Simulation summary

compound; space group; case; theory; remark; result
Mo substituting for Al at the (211) twin boundary in θ-CuAl2; -; 1.36 solute atoms per nm²; LAK + Landauer transport; "the same calculation in r2SCAN missed its lab check on pure metals' clean boundaries; may include another fault beside the boundary; may not be converged"; "increase in resistance-area product over the clean boundary 0.106 fΩ m²; AR 1.05 fΩ m²; average reflection probability R 49.6 %; Landauer conductance per unit area 0.4705 ×10¹⁵ S/m²"
bare Si₀.₅Ge₀.₅(100) slab with surface dimers buckled in a p(2 × 2) pattern; -; O atom (bonded to H and C, and to Si of the surface) of intact adsorbed iPrOH, adsorbate coverage of 0.82 per nm²; r2SCAN ΔSCF on r2SCAN+rVV10 geometries; "not checked against measurements; one random arrangement of the alloy"; "O 1s CLS relative to the O bonded to H and C in gas-phase isopropanol (iPrOH) 0.84 eV; initial-state part of the O 1s shift (relative to O bonded to H and C in gaseous iPrOH) 3.64 eV; final-state (screening) part of the O 1s shift (relative to O bonded to H and C in gaseous iPrOH) -2.80 eV"
amorphous In-Zn oxide (In:Zn = 1:2); -; "O atom (bonded to 1 In and 3 Zn; 3.95 Å from the defect) at interstitial H (charge +1; as a hydroxyl; nearest metals Zn at 2.5 Å, In at 2.6 Å, Zn at 2.6 Å, Zn at 2.6 Å and In at 3.0 Å)"; DFT (r2SCAN); "such values missed their lab check; a learned potential made the glass; includes a lasting rearrangement of the glass"; "nuclear quadrupole coupling constant C_Q of ¹⁷O 2.66 MHz; electric field gradient asymmetry parameter 0.75"
bare La₂O₃(0001) in its hexagonal polymorph; -; ordered monolayer of the carboxylic acid C9H18O2 (R-COOH → RCOO* + H*, R = octyl, H* on a surface anion); r2SCAN+rVV10 on rev-vdW-DF2 geometries; "this kind of calculation missed its lab check; at one density or more, includes a rearrangement of the surface"; grafting density giving the lowest per-molecule energy (of 2.99, 3.74 and 4.99) 3.74 molecules/nm²
amorphous In-Ga-Zn-O (In:Ga:Zn = 3:1:1); -; O atom (bonded to 2 In and 1 Zn at 1.89 to 2.13 Å), pristine structure from quench run 6; r2SCAN with semicore states; "such values missed their lab check; a learned potential made the glass"; nuclear quadrupole coupling constant C_Q of ¹⁷O 4.83 MHz
Ge(100)-(2×1), with one OH and one H on each dimer, and every OH on the same side of the row; -; band of the Ge-O stretch of OH bonded to Ge (3 modes per cell) at the reacting site before the step O-H* + Hf(NEtMe)4 → O-Hf(NEtMe)3* + HNEtMe, 1.3 nm² cell; r2SCAN+rVV10; -; "intensity-weighted harmonic frequency ΣI_iω_i/ΣI_i 658 cm⁻¹; harmonic frequency with H replaced by D 640 cm⁻¹"
gas-phase dissociative electron attachment e⁻ + CoCp(CO)(NMe3) → Co(CO)(NMe3) + Cp⁻; -; -; r2SCAN-D4//ωB97X-D3(BJ); "not checked against measurements; a ground state's spin is unsure"; thermochemical threshold at 0 K 1.09 eV
gallium arsenide GaAs; -; Sn-on-As substitution, charge 0, spin 1/2, about C1 symmetry, nucleus: As with 4 Ga at 2.45 to 2.47 Å, 4.05 Å from the atom with the most spin; PBEsol on HSE06 geometries; "probably depends on the cell's size; sensitive to the k-mesh"; "⁷⁵As NQCC 12.4 MHz; net spin within the atom's Voronoi cell 0.042 electrons"
P diffusion along the coincident-site Ir(111)/SiO₂(0001) heterointerface (O-terminated α-quartz SiO₂); -; 13:4 surface unit cells, twist angle 13.9°, in-plane strain in SiO₂ of -0.4% and -0.4%; DFT (r2SCAN); "this method missed its lab check; an idealized interface"; excess energy of P on a substitutional site over the most favorable P configuration there 1.45 eV
gas-phase formation of BClF₂ and HCl from BCl₂F and HF by protonolysis; -; -; CCSD(T)//ωB97X-D3(BJ); the same calculation in ωB97M-V missed its lab check on activation energies; enthalpy of activation at 298 K (singlet pathway, from separated reactants) 60.9 kJ mol⁻¹
amorphous In-Ga-Zn oxide (In:Ga:Zn = 1:2:1); -; O atom (bonded to 2 In and 1 Ga at 1.87 to 2.17 Å), defect-free, quenched sample 7; LAK on r2SCAN geometries; "such values missed their lab check; a learned potential made the glass"; nuclear quadrupole coupling constant C_Q of ¹⁷O 5.68 MHz
breaking of the Zr-O bond in a cluster model of ZrO₂, Zr(OH)₃-OZr(OH)₃, on reaction with H₃PO₄ in the aqueous phase; -; no extra explicit waters, [etchant] = 1 mol/L, route where the incoming group first coordinates the metal; r2SCAN-D4/SMD//B3LYP-D4; "this method missed its lab check; includes the metal's uptake of water; the metal may hold too few waters; forms with a further bridge, which can be much lower, were left out"; "Gibbs free energy of the reactant complex relative to the separated reactants at 25 °C -27.9 kJ mol⁻¹; Gibbs free energy of the first intermediate (bond intact, new non-water ligand on the metal) relative to the separated reactants at 25 °C -35.2 kJ mol⁻¹; relative free energy of the bond-intact second intermediate bearing a new non-aqua ligand on the metal (25 °C, sum of isolated reactants set to zero) -73.5 kJ mol⁻¹; ΔG(TS3, H transfer) vs. separated reactants at 25 °C -52.3 kJ mol⁻¹; Gibbs free energy at 25 °C of the 3rd intermediate (bond uncleaved, newly coordinated non-aqua ligand on the metal) minus that of the isolated reactants -47.5 kJ mol⁻¹; Gibbs energy change from the isolated reactants to the fourth transition state (zirconium–oxygen bond formation) at 25 °C -43.3 kJ mol⁻¹"
a single Zn adatom on bare Si(100), with buckled dimers (p(2×2)); -; unreacted with the surface; r2SCAN+rVV10; this method missed its lab check; E_b = E_slab + E_atom − E_slab+atom 1.51 eV
amorphous In-Ga-Zn oxide (In:Ga:Zn = 1:1:4); -; "H atom (neighbours Zn at 1.86 Å (which has 4 O), In at 1.91 Å (5 O), Zn at 2.17 Å (4 O); nearest O at 2.52 and 2.57 Å) at interstitial H (charge -1; as H on metal; nearest metals Zn at 1.9 Å, In at 1.9 Å, Zn at 2.2 Å, Zn at 2.5 Å and Zn at 3.2 Å)"; DFT (r2SCAN); "such values missed their lab check, which had only other elements; a learned potential made the glass; usually not the lowest form at this charge; includes a lasting rearrangement of the glass"; "²H NMR quadrupolar coupling parameter C_Q -0.030 MHz; electric field gradient asymmetry parameter 0.78"
OH⁻ attack on Si(SiH₃)₃–Cl (molecular model of silicon after a halogen etch) in water with rupture of the Si–Cl bond; -; no explicit water beyond the model, etchant concentration 1 mol·L⁻¹, direct mechanism, no adduct formed; ωB97M-V/SMD//B3LYP-D4; "this method missed its lab check; with so few waters the separated reactants lie too high, so the etchant seems too reactive"; "Gibbs free energy of the reactant complex relative to the separated reactants at 25 °C 18.1 kJ mol⁻¹; G(product complex) − G(separated reactants) at 25 °C -123.9 kJ mol⁻¹"
hexagonal Hf; P6₃/mmc; mode I cleavage on (112̄0), bulk interplanar distance at the cut d = 1.60 Å; r2SCAN+rVV10 on r2SCAN geometries; "not checked against measurements; r2SCAN probably overstates the clean faces' magnetism"; "relaxed cleavage energy (sum over both faces, 1×1 cell) 4.45 J/m^2; rigid W_sep (both faces together, unrelaxed) 4.78 J/m^2; maximum traction under rigid separation (estimated at the r2SCAN peak-traction opening) 21.5 GPa"
the reaction CH* → C* + H* on Al-terminated NiAl(100); -; -; rev-vdW-DF2; -; "d_TS(C-H), breaking bond 1.73 Å; transition-state imaginary-mode wavenumber with immobile slab atoms, sign dropped 1143 cm⁻¹; q_Bader(ads) at the TS -2.61 e; zero-point energy contribution to the forward activation barrier -0.14 eV"
Si on C's site near the interface of nitrided SiO2 on the polar faces of 4H-SiC; -; 3.1 Å into the 4H-SiC from interface 2, the C face, (000-1), of 4H-SiC against nitrided SiO2, at a site bonded to 4 Si, Fermi level at the VBM of 4H-SiC, against Si and graphite; hybrid DFT (HSE06); "one site in one model; not converged with the cell's size; not checked against measurements"; E_f (q = +1) 2.92 eV
water-phase oxidation of Si-Si in the silicon model cluster SiF₃-SiH₃ by peroxyacetic acid with HF; -; stepwise oxidation mechanism, with 3 additional explicit waters, etchant as a preformed complex at 1 M; LC-ωPBE-D3(BJ)/SMD//B3LYP-D4; this method missed its lab check; "ΔG‡(25 °C, largest rise from reactants or any earlier minimum) 67.1 kJ mol⁻¹; log10(k_Eyring/s⁻¹) per bond at 25 °C with 1 mol/L pre-associated etchant 1.0"
interstitial H atom in a symmetric Ru(0001)/amorphous Al₂O₃/Ru(0001) structure; -; interface 1, 3.4 Å from the electrode's outer plane, in the amorphous Al₂O₃ film, 10.5×10¹³ /cm²; LAK; "one site in one model; only one void was searched; not checked against measurements"; formation energy with the electron reservoir at the electrode Fermi level and H₂ molecules as the atomic reservoir 0.44 eV
α-cristobalite SiO₂(101) slab with single (Q3) silanols at a coverage of 4.9 nm⁻²; -; "surface O atom (bonded to Si, and to Sc of the adsorbate; 0.4 Å below the adsorbate-free surface's top heavy atom) beside the adsorbed product of the step O-Sc(C5H5)2* + O3 → O-Sc(C5H5)(C5H5O3)* (earlier: ScCp3 binds at O-H and loses Cp as CpH), adsorbate coverage of 0.61 per nm²"; PBEsol ΔSCF on r2SCAN+rVV10 geometries; "its lab check passed, but had no case like this; the product may have lower forms"; "O 1s binding energy (referenced to the vacuum level of the adsorbate-free surface, calibrated to one measured line) 536.08 eV; ΔE_B(O 1s) relative to the substrate line -1.86 eV"
monoclinic ZrO2; P21/c; Nb on Zr's site next to Si on Zr's site, charge -1, spin 1, about C1 symmetry; PBEsol on HSE06 geometries; -; "sum of Nb atomic spin populations 1.29 electrons; sum of O atomic spin populations 0.45 electrons; sum of Si atomic spin populations 0.01 electrons; sum of Zr atomic spin populations 0.25 electrons"
Al(CH₃)₂Cl adsorbed on (110)-oriented, Al/Co-terminated CoAl after prior adsorption of 3.3 PF₃ per nm²; -; A = 0.91 nm²; rev-vdW-DF2; "this method missed its lab check on clean surfaces; an adsorbate has partly split"; adsorption energy (negative values indicate binding) -1.26 eV
cubic vanadium carbide VC; Fm3̄m; F at a vacancy trap on the V sublattice, F in a V vacancy surrounded by 5 V and 10 C, C host atoms displaced from ideal sites, vacancy creation included, F supplied by HF decomposition to H₂, removed V to pure V; PBEsol on rescaled r2SCAN geometries; "not checked against measurements; run without spin, though r2SCAN would give the crystal moments"; "E_sol (no ZPE) 3.89 eV; heat of solution with the ZPE correction calculated in r2SCAN 3.83 eV"